Simulation summary

Sc$_4$Cu$_2$In$_5$ (P2/m) was studied in r²SCAN (remark: metallic, and in good metals electrons carry most of the heat), where its ratio of bulk to shear moduli (K/G) equals 1.71, its v$_l$ equals 4.60 km s⁻¹, its transverse sound velocity equals 2.63 km s⁻¹, its Debye sound velocity v$_D$ equals 2.93 km s⁻¹, its Debye characteristic temperature equals 317 K and its minimum lattice thermal conductivity equals 0.73 W/mK.

Within r2SCAN+rVV10 shifted to the HSE06 gap, ZnGaAlTe2Se2 (C2) is found to have a long-wavelength refractive index of 2.69, an ε$_{inf}$ of 7.22, a real part of the complex refractive index at 589 nm of 2.96, an optical anisotropy Δn in the long-wavelength limit of 0.082, a birefringence (λ = 589 nm) of 0.178 and a direct absorption onset at α = 1 μm⁻¹ of 2.55 eV.